With ωB97X-D3(BJ), we obtain for Nb(N(CH3)2)5 + H2O2 → Nb(N(CH3)2)4(OOH) + HN(CH3)2 (gas phase) a length of the reacting Nb–N bond in the first reactant of 2.03 Å, a Mayer bond order of the first reactant's reacting niobium–nitrogen bond of 0.93, a Hirshfeld charge of Nb in the first reactant of 0.85 e, a length of the reacting H–O bond in the second reactant of 0.97 Å and a Mayer bond order of the reacting H-O bond in the second reactant of 0.98.
With ωB97X-D3(BJ), we obtain for the protolytic cleavage of a ligand from NbBr5 by (CH3)3CNH2 yielding Nb((CH3)3CNH)Br4 and HBr in the gas phase a r(Nb–N) for the bond formed in the first product of 1.88 Å, a Nb–N Mayer bond order in the first product (new bond) of 1.35, a Hirshfeld charge of Nb in the first product of 0.68 e, a d(H–Br) of the new bond in the second product of 1.42 Å and a H-Br Mayer BO (bond formed, product 2) of 0.99.